Simulation summary

With rev-vdW-DF2, we obtain for trisilylamine adsorbed on clean Ti(0001) (coverage 0.84 per nm², reacted: split into Si3NH3 (on Ti) and 6 × H (on Ti), 6 Si-H bonds opened) (remark: the program warned about an electronic state) a min. d(Si–Ti), adsorbate Si to surface Ti of 2.47 Å.